DFT results

[MACE-MPA-0 (machine-learned potential)] orthorhombic Ba7SrPd2Au6 (space group #42): heat of formation = -0.69 eV per atom
[PET-OMat-S (machine-learned potential)] rhombohedral Co2PtNi3 (space group #166): heat of formation = -0.04 eV per atom
[optPBE-vdW] orthorhombic plutonium triiodide (space group #63) (remark: doubtful: it includes the strain energy of another functional's geometry): heat of formation = -1.54 eV per atom; vs experimental value: formation enthalpy = -560 kJ/mol (orthorhombic, 298 K)
[PET-OMat-S (machine-learned potential)] tetragonal BaCaMg4Au6 (space group #139): heat of formation = -0.59 eV per atom
[HSE06] tetragonal IrGaO4 (space group #109): heat of formation = -1.13 eV per atom
[PET-OMat-S (machine-learned potential)] Mg7InSn2 (space group I4/mmm): heat of formation = -0.11 eV per atom
[HSE06] Sr2GeS4 (space group Fddd): heat of formation = -1.51 eV per atom
[r2SCAN+SOC] tetragonal Ti4TaAl5 (space group #123) (remark: doubtful: it includes the strain energy of another functional's geometry): heat of formation = -0.42 eV per atom
[MACE-MPA-0 (machine-learned potential)] cubic BaPdGe (space group #198): heat of formation = -0.73 eV per atom
[WC] tetragonal Mo8Ru (space group #139) (remark: doubtful: it includes the strain energy of another functional's geometry): heat of formation = 0.07 eV per atom
[r2SCAN+SOC] orthorhombic La3RhAu (space group #63) (remark: doubtful: it includes the strain energy of another functional's geometry): heat of formation = -0.72 eV per atom
[PBEsol] orthorhombic SrPb2Te2Se (space group #71): heat of formation = -0.88 eV per atom
[PBEsol] orthorhombic Ca2Pt2Cd (space group #71): heat of formation = -0.79 eV per atom
[PET-OMat-S (machine-learned potential)] orthorhombic Sr3Ca5 (space group #65): heat of formation = 0.02 eV per atom
[PBEsol] tetragonal Hf2In4Ga (space group #127): heat of formation = -0.25 eV per atom
[PBEsol] tetragonal MgAg2GeS4 (space group #82): heat of formation = -0.55 eV per atom
[r2SCAN+D3(BJ)] monoclinic Na5InS4 (space group #11): heat of formation = -1.30 eV per atom
[WC] triclinic NaIBr3 (space group #2) (remark: doubtful: it includes the strain energy of another functional's geometry): heat of formation = -0.88 eV per atom
[PBEsol] trigonal Hg2Zn2SeTe3 (space group #156): heat of formation = -0.27 eV per atom
[r2SCAN] rhombohedral Hg2Zn3SeTe4 (space group #160): heat of formation = -0.43 eV per atom
[HSE06] Ca4Cu3NiSi8 (space group C2/m): heat of formation = -0.30 eV per atom
[r2SCAN-L] monoclinic Sn6S5 (space group #12) (remark: doubtful: it includes the strain energy of another functional's geometry): heat of formation = -0.33 eV per atom
[HSE06] Ni12AgSn3 (space group P4/mmm) (remark: doubtful): heat of formation = -0.09 eV per atom
[PBEsol] orthorhombic MgHgSe2 (space group #33): heat of formation = -0.70 eV per atom